Simulation summary

1. bcc W(100) with a single Si adatom per supercell, in-plane cell area 161 Å²: r²SCAN (remark: the bare face reconstructs in this cell) d(W–Si), mean over bonds between added atoms and substrate 2.58 Å